DFT results

Formula, Symmetry, Case, Method, Remark, Result
CsLaTi2O6, No. 12, -, r²SCAN, -, computed band gap 3.86 eV
RbNbSe3, No. 36, biaxially strained by +1% in the (001) plane, r²SCAN, without LO-TO splitting, highest phonon wavenumber at q = 0 (without LO–TO splitting) 325 cm-1
In2Ga2Sb3As, No. 156, -, optB86b-vdW, -, volume per atom 30.9 Å3/atom
Hf4C2SiSn, No. 187, -, r²SCAN, -, volume per atom 16.4 Å3/atom